Calculated properties

According to r2SCAN, MnRh4Al3 [Pmmm] has a Fermi-level density of states of 0.20 per eV per atom.
At the r2SCAN level, Ba2Al7Ge [No. 115] shows an occupation n_5p per Ba atom of 5.9, an E_F-referenced center of mass of the occupied Ba 5p partial DOS of -13.76 eV, an occupation n_3p per Al atom of 2.3, an E_F-referenced center of mass of the occupied Al 3p partial DOS of -3.02 eV, an occupation n_4s per Ge atom of 1.5 and an E_F-referenced center of mass of the occupied Ge 4s partial DOS of -8.34 eV.